Computed values

According to transition-state theory on RPBE//r²SCAN+rVV10, the etch step (*Si)(*SiH)2SiH + H2O(g) → (*Si)(*SiH)2Si(OH) + H2(g) (H2O replacing H) on H-Si(110) surface with each top Si atom singly terminated (1.25 nm² supercell) (remark: r2SCAN+rVV10 missed its lab check on barriers) has a log10 of the forward rate per vacant site (s⁻¹) from the gas at a reactant partial pressure of 1 Torr and 25 °C of -27.0, a log10 of the forward rate per vacant site (s⁻¹) from the gas at a reactant partial pressure of 1 Torr and 250 °C of -14.5 and a log10 of the forward rate per vacant site (s⁻¹) from the gas at a reactant partial pressure of 1 Torr and 600 °C of -7.7. At the transition-state theory on HSE06-D3(BJ)//r²SCAN+rVV10 level, the reaction O-SiMe3* + MoO2Cl2 → O-MoO2Cl* + SiMe3Cl (inhibitor's displacement; following O-H* + SiMe3(NMe2) → O-SiMe3* + HNMe2; the grafted Si is bonded to one O of the surface) on hydroxylated (101) surface of α-cristobalite SiO$_2$, 4.9 OH nm⁻², all single silanols (surface cell area 1.63 nm²) (remark: not checked against measurements) shows a log10 of the rate in s⁻¹ per unoccupied site for gas-phase reactant at 1 Torr crossing the barrier at 100 °C of -20.8, a log10 of the rate in s⁻¹ per unoccupied site for gas-phase reactant at 1 Torr crossing the barrier at 200 °C of -16.7, a log10 of the rate in s⁻¹ per unoccupied site for gas-phase reactant at 1 Torr crossing the barrier at 300 °C of -14.0, a log10 of the rate in s⁻¹ per unoccupied site for gas-phase reactant at 1 Torr crossing the barrier at 400 °C of -12.0, a log10(k/s⁻¹) from the adsorbed state at 100 °C of -18.0 and a log10(k/s⁻¹) from the adsorbed state at 200 °C of -11.9. At the transition-state theory on ωB97M-V//r²SCAN+rVV10 with a CCSD(T) cluster correction level, the etch step (*N)2(*NH)Si(NH2) + HBr(g) → (*N)2(*NH)SiBr + NH3(g) (HBr replacing NH2) on beta-Si$_3$N$_4$ (0001) surface bearing 6.0 NH$_2$ and 6.0 NH per nm² (surface unit cell of 1.50 nm²) (remark: r2SCAN+rVV10 missed its lab check on barriers; a higher saddle may lie on the way; the saddle covers only a later part of the step) shows a base-10 logarithm of the forward rate per unoccupied site in s⁻¹, from the gas at 1 Torr, 25 °C of -16.1, a base-10 logarithm of the forward rate per unoccupied site in s⁻¹, from the gas at 1 Torr, 250 °C of -8.1, a base-10 logarithm of the forward rate per unoccupied site in s⁻¹, from the gas at 1 Torr, 600 °C of -3.7, a log10 of the rate constant for crossing the barrier from the initial state, in s⁻¹, at 25 °C of -20.2, a log10 of the rate constant for crossing the barrier from the initial state, in s⁻¹, at 250 °C of -5.9 and a log10 of the rate constant for crossing the barrier from the initial state, in s⁻¹, at 600 °C of 1.8. At the transition-state theory on HSE06-D3(BJ)//r²SCAN+rVV10 level, the reaction Ge2H6(g) → Ge2H5* + H* (dissociative adsorption) at the two atoms of one dimer (bare Ge and bare Ge) on clean Ge(001)-2×1 (2.56 nm² cell) (remark: r2SCAN+rVV10 missed its lab check on barriers) shows a log10 of the rate in s⁻¹ per unoccupied site for gas-phase reactant at 1 Torr crossing the barrier at 300 °C of 2.1, a log10 of the rate in s⁻¹ per unoccupied site for gas-phase reactant at 1 Torr crossing the barrier at 400 °C of 2.0, a log10 of the rate in s⁻¹ per unoccupied site for gas-phase reactant at 1 Torr crossing the barrier at 500 °C of 1.9, a log10(k/s⁻¹) from the adsorbed state at 300 °C of 6.6, a log10(k/s⁻¹) from the adsorbed state at 400 °C of 7.4 and a log10(k/s⁻¹) from the adsorbed state at 500 °C of 8.0.